Al(EtCp)(CH3)2 adsorbed on Al-terminated Ni2Al3(10-11) | rev-vdW-DF2 (remark: this method missed its lab check on binding energies; an adsorbate's ring lies on the surface, and has nearly left its metal) | harmonic free energy of adsorption at 10 Pa (200 °C) -0.57 eV | harmonic free energy of adsorption at 10 Pa (300 °C) -0.27 eV | harmonic free energy of adsorption at 10 Pa (400 °C) 0.03 eV
monoclinic hafnium oxide, In-on-Hf substitution complexed with a F-on-O substitution (In(Hf)–F(O)), charge -1, spin 1/2, on the O site with 3 Hf at a mean 2.08 Å, about C1 symmetry, nucleus: Hf with 7 O at 2.06 to 2.24 Å, 4.01 Å from the atom with the most spin | r²SCAN on HSE06 geometries (remark: this charge is never the stable one) | net spin on the atom (in its Voronoi cell) 0.018 electrons
amorphous HfO₂ sandwiched between Ti₃AlC(001) electrodes, O atom (bonded to 3 Hf at 2.03 to 2.27 Å and 1 La at 2.28 Å; bonded to the added La; 3.4 Å into the amorphous HfO2 from the electrode's outer plane) at La on Hf's site (2.7 Å into the amorphous HfO2 from the electrode's outer plane) in a stack | DFT (r2SCAN) (remark: one small model of the interface; the stack's own moments are left out) | Bader charge of O (ground state) -1.35 e | gain of electrons on the atom with a core hole (in the bands within about 1 eV of the Fermi level) 0.00
indium gallium oxide (amorphous, 2 In per 1 Ga), O atom (bonded to 3 In and 1 Ga; 3.06 Å from the defect) at an O vacancy holding one H (charge -1; as H on metal; the missing O was bonded to 2 In and 2 Ga; nearest metals In at 1.6 Å, In at 2.0 Å, Ga at 2.2 Å, Ga at 3.0 Å and Ga at 3.3 Å) | DFT (r2SCAN) (remark: not checked against measurements; a learned potential made the glass; it may ionize in a larger cell; metals trap two of the electrons, and in HSE06 such forms are almost never as stable as charge +1; includes a lasting rearrangement of the glass; without the cell's charged background, about 0.2 eV higher per unit of positive charge; with the core hole its sign may differ) | initial-state O 1s binding-energy shift (relative to its element's mean in the defect-free film) -0.02 eV | initial-state O 1s binding-energy shift (relative to the same atom without the defect) -0.20 eV
layered hexagonal (held flat) AlN with Fe on 8.33% of the cation sites, stress-free, one quasi-random Al44Fe4N48 cell | r²SCAN+rVV10 (remark: not checked against measurements) | energy relative to the wurtzite phase 208.1 meV per formula unit
short-circuited Rh/o-Hf₀.₅Zr₀.₅O₂/Rh heterostructure (polar Pca2_1 phase, all layers (111)-oriented), 6 cation planes thick, ordered alloy, fcc Rh strained to fit the film, abrupt single-domain model, polarization counted from cubic fluorite, with 1/2 O added for each outermost cation at its top interface, polarized toward the top interface, planes counted from the interface that the polarization points away from | r²SCAN+rVV10 (remark: not checked against measurements) | density of states at the Fermi level in cation plane 1 0.043 per eV per cation | density of states at the Fermi level in cation plane 2 0.0027 per eV per cation | density of states at the Fermi level in cation plane 3 0.00012 per eV per cation | density of states at the Fermi level in cation plane 4 9.5e-05 per eV per cation | density of states at the Fermi level in cation plane 5 0.0017 per eV per cation | density of states at the Fermi level in cation plane 6 0.031 per eV per cation
cubic yttrium oxide (Ia3̄), H at an interstitial site complexed with a Hf-on-Y substitution (Hᵢ–Hf(Y)), charge +1, spin 1/2, on the Y site with 6 O at a mean 2.28 Å, about C1 symmetry, nucleus: Hf with 6 O at 2.11 to 2.12 Å, part of the defect, 4.42 Å from the atom with the most spin | hybrid DFT (HSE06) (remark: this charge is never the stable one; the isotropic part lacks core polarization) | principal ¹⁷⁷Hf hyperfine value (smallest in size) 4.60 MHz | principal ¹⁷⁷Hf hyperfine value (middle in size) 4.63 MHz | principal ¹⁷⁷Hf hyperfine value (largest in size) 6.34 MHz
vacant N site near the interface of Si₃N₄ on both polar faces of GaN, in GaN, 6.0 Å from interface 2 (GaN (0001̄), N face, against Si₃N₄), 4 Ga neighbours | hybrid DFT (HSE06) (remark: one site in one model) | shortest distance across the vacancy, Ga-Ga (charge state -1) 2.65 Å
silicon carbide (P6₃mc), Mg_Si at the C-core 30° Shockley partial in the basal plane, 4H polytype, Burgers vector 1/3⟨1-100⟩, line along ⟨11-20⟩, glide plane (0001), core structure: glide set, with its core atoms paired along the line, one defect per 12.3 Å of line | HSE06 on r²SCAN geometries (remark: the same calculation in r2SCAN missed its lab check in Si) | binding energy to the dislocation (positive if they attract, Fermi level 0.46 eV above the valence band) 1.66 eV | binding energy to the dislocation (positive if they attract, Fermi level 2.39 eV above the valence band) 0.76 eV
Fe at the Cu/TiN coincidence phase boundary with (111) planes facing each other and Ti-terminated TiN, one solute atom per 0.66 nm², with TiN strained -2.4% and -2.4% to fit a 4:3 surface-cell match at 30° rotation | DFT (r2SCAN) (remark: not checked against measurements; an idealized interface, with no sites tried inside the TiN; the conductor would break within itself first) | free-surface segregation energy from a substitutional site in bulk Cu (negative if bound) (solute on the Cu fracture surface) -0.01 eV
adsorbate-free α-Al₂O₃(0001), band of the antisymmetric Al-O stretch of O bonded to three Al and Mo (mixed with the Al-F stretch of F bonded to Al and Mo; the lower in wavenumber of 2 such; one mode per cell) at the reacting site after the step MoF6 → MoF5* + F*, 1.4 nm² supercell | HSE06-D3(BJ) (remark: not checked against measurements; the product may have lower forms; less sure, as it couples to atoms that were held) | infrared intensity (per cell, field normal to the surface) 4.0 km/mol
rutile tin dioxide, Ca-on-Sn substitution (Ca(Sn)), total spin moment of 2 μB in the +2 charge state and 3 μB in the +1 charge state, with a metastable structure in the +2 charge state | hybrid DFT (HSE06) (remark: may be a broken-symmetry spin state; the spin is unsure; one charge would lose its carrier to a band; the carrier changes its orbital on the way; from an extrapolated curve; such barriers missed their lab check, and real ones can be far lower) | classical capture barrier from the configuration-coordinate curves (hole capture at charge +1) 0.29 eV | Marcus capture barrier (hole capture at charge +1) 0.27 eV
2H-MoSe2 (P63/mmc), Ba on Mo's site | hybrid DFT (HSE06) (remark: not converged with the cell's size; a charge may not be stable) | transition level above valence band (+1/0) 0.03 eV | transition level below conduction band (+1/0) 1.39 eV
N₂O* → NO* + N* step on the (111) facet of Ir precovered with 1.9 hfac per nm², 1.61 nm² cell, hfac: hexafluoroacetylacetonate | harmonic transition-state theory on RPBE//rev-vdW-DF2 (remark: the barrier may be far too high, as the top wasn't joined to the reactant; no saddle, as the path falls straight to the products) | log10 of the backward rate constant in s⁻¹ (300 °C, per site at unit coverages) 0.1 | log10 of the reaction probability per collision from the gas (300 °C, if the layer doesn't block it) -11.9
N-adsorbed W(110) (θ = 1.2 N/nm², initially adsorbate-free surface), surface unit cell of 0.85 nm² | RPBE//r²SCAN+rVV10 (remark: r2SCAN+rVV10 missed its lab check on level shifts) | work function 4.72 eV | change in work function from the unmodified surface 0.08 eV
Ti-alloyed polar Pca2₁ HfO₂ with Ti on 6.25% of cation sites, (111) film, -2% biaxial strain, Hf₃₀Ti₂O₆₄ SQS cell, homogeneous polarization switching via the tetragonal phase | r²SCAN+rVV10 (remark: this method missed its lab check; real films switch at far lower fields) | intrinsic coercive field from the path's steepest slope (forward) 13.7 MV/cm | intrinsic coercive field from the path's steepest slope (backward) 12.0 MV/cm
α-cristobalite SiO₂(101) surface with 4.9 single silanol groups per nm², band of the bend of OH bonded to Hf and Si (one mode per cell) at the reacting site after the step Hf-O-H* + ZnEt2 → Hf-O-ZnEt* + C2H6 (earlier: HfCl4 binds at O-H and loses Cl as HCl, then H2O replaces the grafted group's Cl with OH, releasing HCl (three times)), 1.6 nm² supercell | DFT-PBEsol (remark: not checked against measurements; another conformer than in r2SCAN+rVV10; the product may have lower forms; rough, from few k-points) | infrared intensity (per cell, summed over both in-plane directions) 150 km/mol
a free-standing (001) film of 6 cation layers cut from monoclinic (P21/c) ZrO2, 2×1 cell, bare, doped with 1 Ba for Zr and 1 O vacancy per 54 Å² cell, dopants in the outermost cation layer | one-shot HSE06 on r²SCAN+rVV10 orbitals and geometries (remark: not checked against measurements; the k-mesh can miss a band edge) | ionisation energy (face near the dopants) 6.51 eV | ionisation energy (far face) 8.74 eV | electron affinity (face near the dopants) 1.78 eV | electron affinity (far face) 4.01 eV | calculated band gap (counting any surface states) 4.73 eV
BH₃* → BH₂* + H*, Ru(101̄5), 2.4 Me-amd nm⁻² precoverage, 1.69 nm² cell, Me-amd: N,N'-dimethylacetamidinate | harmonic transition-state theory on RPBE//rev-vdW-DF2 | log10 of the forward rate constant in s⁻¹ (200 °C) 13.0 | log10 of the forward rate constant in s⁻¹ (300 °C) 13.1 | log10 of the forward rate constant in s⁻¹ (400 °C) 13.1 | log10 of the backward rate constant in s⁻¹ (300 °C, per site at unit coverages) 12.3
amorphous In-Ga-Zn-O (In:Ga:Zn = 1:4:1), O atom (bonded to 2 Ga and 1 Zn; 2.98 Å from the defect) (the lower in coupling of 2 such) at an O vacancy holding one H (charge +1; as H on metal; the missing O was bonded to 2 Ga and 1 Zn; nearest metals Ga at 1.9 Å, Ga at 1.9 Å, Zn at 2.3 Å, Zn at 3.6 Å and Zn at 3.7 Å) | LAK on r²SCAN geometries (remark: such values missed their lab check; a learned potential made the glass) | quadrupole coupling C_Q of ¹⁷O 4.32 MHz
H-terminated Ge(100)-(2×1), one H per dimer atom, etch step (*Ge)2(*GeH)GeF + F(g) → (*Ge)2GeF2 + *GeH• (F• breaking the Ge-Ge dimer bond), surface unit cell of 1.28 nm² | HSE06-D3(BJ)//r²SCAN+rVV10 (remark: this method missed its lab check on barriers; a barrierless path may exist; its electronic state is in doubt; semilocal DFT tends to lower or remove radicals' barriers) | activation barrier (from the start of the path) 0.23 eV | transition-state energy (relative to the separated reactants) -2.54 eV | reverse barrier 0.64 eV
bare InAs(001)-β2(2×4), reaction SiH4(g) → SiH3* + H* (dissociative adsorption; SiH3 goes to the As atom and H to the In atom) at a threefold atom at the trench's edge and the dimer atom that it bears (bare In and bare As), surface cell area 2.96 nm² | r²SCAN+rVV10 | zero-point correction to the activation barrier (from the adsorbed state) -0.04 eV | zero-point correction to the transition-state energy (relative to the separated reactants) -0.01 eV | zero-point correction to the adsorption energy before reaction 0.03 eV | zero-point correction to the reaction energy (from the separated reactants to the product) 0.00 eV
indium zinc oxide (amorphous, 5 In per 1 Zn), In atom (bonded to 5 O and 1 H; to 6 O without the defect; 2.05 Å from the defect) at an O vacancy holding two H (charge 0; as two H on metals; the missing O was bonded to 3 In; nearest metals In at 2.0 Å, In at 2.1 Å, In at 2.2 Å, In at 3.3 Å and Zn at 3.3 Å) | HSE06 on r²SCAN geometries (remark: such values missed their lab check, which had only other elements; a learned potential made the glass) | quadrupole coupling C_Q of ¹¹⁵In -180 MHz
Cr-substituted wurtzite GaN (8.33% cation-site substitution), no applied stress, one SQS realization with cell contents Ga₄₄Cr₄N₄₈ | hybrid DFT (HSE06) (remark: not checked against measurements) | lattice constant a 3.193 Å | lattice constant c 5.175 Å
amorphous In-Ga-Zn-O (In:Ga:Zn = 3:1:1), O atom (bonded to 1 In, 1 Ga and 1 Zn; 1.72 Å from the defect) at interstitial H (charge -1; as a hydroxyl; nearest metals Ga at 2.4 Å, In at 2.5 Å, In at 2.6 Å, Ga at 2.9 Å and In at 3.1 Å) | HSE06 on r²SCAN geometries (remark: such values missed their lab check; a learned potential made the glass; it may ionize in a larger cell; metals trap two of the electrons, and in HSE06 such forms are almost never as stable as charge +1; includes a lasting rearrangement of the glass) | quadrupole coupling C_Q of ¹⁷O 5.22 MHz
dissociation of adsorbed Mo(cyclo[CCHCHCHCH])(CH₂CHCH₂)(CO)₂ into Mo(CH₂CHCH₂)(CO)₂* and cyclo[CCHCHCHCH]* on Mo(321) | harmonic transition-state theory on rev-vdW-DF2 (remark: this method missed its lab check on barriers; an adsorbate's ring lies on the surface, and has nearly left its metal; the saddle has no imaginary mode on a rigid slab) | log10 of the forward rate constant in s⁻¹ (200 °C) 4.8 | log10 of the forward rate constant in s⁻¹ (300 °C) 6.3 | log10 of the forward rate constant in s⁻¹ (400 °C) 7.3
zinc blende AlN with P on 8.33% of the anion sites, stress-free, Al48P4N44 cell | DFT (r2SCAN) (remark: not checked against measurements) | energy relative to the wurtzite phase 45.3 meV per formula unit
subsurface interstitial C under the N-terminated ε-TaN(10-11) surface, 1.2 C atoms/nm², most stable site 2.15 to 4.3 Å deep | rev-vdW-DF2 (remark: metastable, as a structure with a displaced host atom lies lower) | vibrational frequency of C in the fixed host (lowest of three modes) 731 cm⁻¹ | vibrational frequency of C in the fixed host (middle of three modes) 742 cm⁻¹ | vibrational frequency of C in the fixed host (highest of three modes) 779 cm⁻¹
reaction of HF with SiF₃–N(CH₃)₂ (model compound for SiCN) that cleaves the Si–N linkage in aqueous solution, 1 M etchant, 3 more waters treated explicitly, associative channel | DLPNO-CCSD(T)/CBS//B3LYP-D4 plus ωB97M-V/SMD solvation (remark: this method missed its lab check; in ωB97M-V/SMD it lies below a neighboring minimum, so is no barrier from that side) | Gibbs energy of the second transition state relative to the separated reactants (2 H transfers, 25 °C) 17.8 kJ/mol
interstitially incorporated Ir in H-containing amorphous SiOCN (11% H), in charge state 0, mean value across supercells | DFT (r2SCAN) (remark: the glass is a bond-switching model) | Bader charge of Ir (at the transition state of migration) -0.20 e | net spin moment (at the transition state of migration) 1 μB | distance from Ir to its nearest atom (at the transition state of migration) 2.05 Å | strain energy of the glass (at the transition state of migration) 1.08 eV
Si(100)-(2×1), with one OH and one H on each dimer, and every OH on the same side of the row, surface O atom (bonded to H, and to Si of the adsorbate; donating an H bond to O; 0.6 Å above the adsorbate-free surface's top heavy atom) beside reacted SiCl2 (turned into Cl2HOSi (with OH from the slab, on Si)), coverage 0.85 per nm² | r²SCAN ΔSCF on r²SCAN+rVV10 geometries (remark: its lab check passed, but had no case like this; the surface is metastable, as it has a lower form; other products may be lower) | core-level O 1s binding energy (from the vacuum level of the adsorbate-free surface, calibrated to one measured line) 536.50 eV
tantalum disilicide (P6₂22), Sn-on-Ta substitution (Sn(Ta)) | DFT (r2SCAN) (remark: not checked against measurements) | solution energy (against bulk Sn and bulk Ta) 5.82 eV